First-principles data

gaseous dioxane (name: 1,4-dioxane) was studied in binary-encounter-Bethe (BEB) theory on Hartree-Fock orbitals with an ωB97M-V threshold (remark: not checked against measurements), where its total electron impact ionisation cross-section at 10 eV equals 0.0704 Å², its total electron impact ionisation cross-section at 12 eV equals 0.289 Å², its total electron impact ionisation cross-section at 15 eV equals 1.01 Å², its total electron impact ionisation cross-section at 20 eV equals 3.20 Å², its total electron impact ionisation cross-section at 30 eV equals 7.21 Å² and its total electron impact ionisation cross-section at 50 eV equals 11.1 Å².

gaseous TaCl4(OPh) (name: tetrachloro(phenoxo)tantalum) was studied in binary-encounter-Bethe (BEB) theory on Hartree-Fock orbitals with an ωB97M-V threshold (remark: not checked against measurements; Hartree-Fock's electronic state may differ from DFT's), where its total electron impact ionisation cross-section at 10 eV equals 0.215 Å², its total electron impact ionisation cross-section at 12 eV equals 0.871 Å², its total electron impact ionisation cross-section at 15 eV equals 3.12 Å², its total electron impact ionisation cross-section at 20 eV equals 9.31 Å², its total electron impact ionisation cross-section at 30 eV equals 18.4 Å² and its total electron impact ionisation cross-section at 50 eV equals 26.2 Å².

Within binary-encounter-Bethe (BEB) theory on Hartree-Fock orbitals with an ωB97M-V threshold, gaseous MoH2Cl (name: chlorodihydridomolybdenum) (remark: not checked against measurements; Hartree-Fock's electronic state may differ from DFT's) is found to have a total electron impact ionisation cross-section at 10 eV of 0.0769 Å², a total electron impact ionisation cross-section at 12 eV of 0.295 Å², a total electron impact ionisation cross-section at 15 eV of 1.56 Å², a total electron impact ionisation cross-section at 20 eV of 3.92 Å², a total electron impact ionisation cross-section at 30 eV of 6.71 Å² and a total electron impact ionisation cross-section at 50 eV of 8.67 Å².

gaseous InMe2(acac) (name: (acetylacetonato)dimethylindium) was studied in binary-encounter-Bethe (BEB) theory on Hartree-Fock orbitals with an ωB97M-V threshold (remark: not checked against measurements), where its total electron impact ionisation cross-section at 10 eV equals 0.292 Å², its total electron impact ionisation cross-section at 12 eV equals 1.02 Å², its total electron impact ionisation cross-section at 15 eV equals 2.65 Å², its total electron impact ionisation cross-section at 20 eV equals 7.33 Å², its total electron impact ionisation cross-section at 30 eV equals 14.6 Å² and its total electron impact ionisation cross-section at 50 eV equals 21.4 Å².

gaseous CrCl (name: chromium monochloride) was studied in binary-encounter-Bethe (BEB) theory on Hartree-Fock orbitals with an ωB97M-V threshold (remark: not checked against measurements; Hartree-Fock's electronic state may differ from DFT's), where its total electron impact ionisation cross-section at 10 eV equals 0.244 Å², its total electron impact ionisation cross-section at 12 eV equals 0.657 Å², its total electron impact ionisation cross-section at 15 eV equals 1.83 Å², its total electron impact ionisation cross-section at 20 eV equals 3.58 Å², its total electron impact ionisation cross-section at 30 eV equals 5.57 Å² and its total electron impact ionisation cross-section at 50 eV equals 6.94 Å².

Within binary-encounter-Bethe (BEB) theory on Hartree-Fock orbitals with an ωB97M-V threshold, gaseous Ir(CO)2 (name: dicarbonyliridium) (remark: not checked against measurements; Hartree-Fock's electronic state may differ from DFT's) is found to have a total electron impact ionisation cross-section at 10 eV of 0.221 Å², a total electron impact ionisation cross-section at 12 eV of 0.908 Å², a total electron impact ionisation cross-section at 15 eV of 2.17 Å², a total electron impact ionisation cross-section at 20 eV of 4.08 Å², a total electron impact ionisation cross-section at 30 eV of 7.37 Å² and a total electron impact ionisation cross-section at 50 eV of 10.2 Å².

gaseous AlMe2(NMe2) (name: (dimethylamido)dimethylaluminium) was studied in binary-encounter-Bethe (BEB) theory on Hartree-Fock orbitals with an ωB97M-V threshold (remark: not checked against measurements), where its total electron impact ionisation cross-section at 10 eV equals 0.360 Å², its total electron impact ionisation cross-section at 12 eV equals 0.907 Å², its total electron impact ionisation cross-section at 15 eV equals 2.34 Å², its total electron impact ionisation cross-section at 20 eV equals 6.22 Å², its total electron impact ionisation cross-section at 30 eV equals 11.7 Å² and its total electron impact ionisation cross-section at 50 eV equals 16.1 Å².

gaseous AsPhCl2 (name: dichloro(phenyl)arsine) was studied in binary-encounter-Bethe (BEB) theory on Hartree-Fock orbitals with an ωB97M-V threshold (remark: not checked against measurements), where its total electron impact ionisation cross-section at 10 eV equals 0.110 Å², its total electron impact ionisation cross-section at 12 eV equals 0.979 Å², its total electron impact ionisation cross-section at 15 eV equals 3.25 Å², its total electron impact ionisation cross-section at 20 eV equals 8.00 Å², its total electron impact ionisation cross-section at 30 eV equals 14.8 Å² and its total electron impact ionisation cross-section at 50 eV equals 20.4 Å².

gaseous GaEt2Cl (name: chlorodiethylgallium) was studied in binary-encounter-Bethe (BEB) theory on Hartree-Fock orbitals with an ωB97M-V threshold (remark: not checked against measurements), where its total electron impact ionisation cross-section at 10 eV equals 0.0767 Å², its total electron impact ionisation cross-section at 12 eV equals 0.415 Å², its total electron impact ionisation cross-section at 15 eV equals 2.09 Å², its total electron impact ionisation cross-section at 20 eV equals 6.04 Å², its total electron impact ionisation cross-section at 30 eV equals 11.6 Å² and its total electron impact ionisation cross-section at 50 eV equals 16.2 Å².

Within binary-encounter-Bethe (BEB) theory on Hartree-Fock orbitals with an ωB97M-V threshold, gaseous BH2Ph (name: phenylborane) (remark: not checked against measurements) is found to have a total electron impact ionisation cross-section at 10 eV of 0.189 Å², a total electron impact ionisation cross-section at 12 eV of 0.877 Å², a total electron impact ionisation cross-section at 15 eV of 2.30 Å², a total electron impact ionisation cross-section at 20 eV of 5.36 Å², a total electron impact ionisation cross-section at 30 eV of 10.1 Å² and a total electron impact ionisation cross-section at 50 eV of 14.0 Å².

Within binary-encounter-Bethe (BEB) theory on Hartree-Fock orbitals with an ωB97M-V threshold, gaseous SiH2F(NsBu2) (name: (di-sec-butylamino)fluorosilane) (remark: not checked against measurements) is found to have a total electron impact ionisation cross-section at 10 eV of 0.241 Å², a total electron impact ionisation cross-section at 12 eV of 0.553 Å², a total electron impact ionisation cross-section at 15 eV of 2.25 Å², a total electron impact ionisation cross-section at 20 eV of 7.72 Å², a total electron impact ionisation cross-section at 30 eV of 16.6 Å² and a total electron impact ionisation cross-section at 50 eV of 24.5 Å².

gaseous Mg(OH)(OMe) (name: hydroxo(methoxo)magnesium) was studied in binary-encounter-Bethe (BEB) theory on Hartree-Fock orbitals with an ωB97M-V threshold (remark: not checked against measurements), where its total electron impact ionisation cross-section at 10 eV equals 0.0627 Å², its total electron impact ionisation cross-section at 12 eV equals 0.498 Å², its total electron impact ionisation cross-section at 15 eV equals 1.44 Å², its total electron impact ionisation cross-section at 20 eV equals 3.29 Å², its total electron impact ionisation cross-section at 30 eV equals 6.04 Å² and its total electron impact ionisation cross-section at 50 eV equals 8.43 Å².

Within binary-encounter-Bethe (BEB) theory on Hartree-Fock orbitals with an ωB97M-V threshold, gaseous TiCl(NH2)3 (name: triamidochlorotitanium) (remark: not checked against measurements; Hartree-Fock's electronic state may differ from DFT's) is found to have a total electron impact ionisation cross-section at 10 eV of 0.0337 Å², a total electron impact ionisation cross-section at 12 eV of 0.463 Å², a total electron impact ionisation cross-section at 15 eV of 2.00 Å², a total electron impact ionisation cross-section at 20 eV of 5.13 Å², a total electron impact ionisation cross-section at 30 eV of 9.48 Å² and a total electron impact ionisation cross-section at 50 eV of 13.2 Å².

gaseous SiBr2I2 (name: dibromodiiodosilane) was studied in binary-encounter-Bethe (BEB) theory on Hartree-Fock orbitals with an ωB97M-V threshold (remark: not checked against measurements), where its total electron impact ionisation cross-section at 10 eV equals 0.0736 Å², its total electron impact ionisation cross-section at 12 eV equals 1.17 Å², its total electron impact ionisation cross-section at 15 eV equals 4.61 Å², its total electron impact ionisation cross-section at 20 eV equals 10.0 Å², its total electron impact ionisation cross-section at 30 eV equals 16.1 Å² and its total electron impact ionisation cross-section at 50 eV equals 19.9 Å².

gaseous iPrNH2 (name: isopropylamine) was studied in binary-encounter-Bethe (BEB) theory on Hartree-Fock orbitals with an ωB97M-V threshold (remark: not checked against measurements), where its total electron impact ionisation cross-section at 10 eV equals 0.0771 Å², its total electron impact ionisation cross-section at 12 eV equals 0.344 Å², its total electron impact ionisation cross-section at 15 eV equals 1.10 Å², its total electron impact ionisation cross-section at 20 eV equals 3.35 Å², its total electron impact ionisation cross-section at 30 eV equals 6.90 Å² and its total electron impact ionisation cross-section at 50 eV equals 9.99 Å².

Within binary-encounter-Bethe (BEB) theory on Hartree-Fock orbitals with an ωB97M-V threshold, gaseous disilazane (remark: not checked against measurements) is found to have a total electron impact ionisation cross-section at 10 eV of 0.0317 Å², a total electron impact ionisation cross-section at 12 eV of 0.314 Å², a total electron impact ionisation cross-section at 15 eV of 1.37 Å², a total electron impact ionisation cross-section at 20 eV of 3.91 Å², a total electron impact ionisation cross-section at 30 eV of 7.55 Å² and a total electron impact ionisation cross-section at 50 eV of 10.1 Å².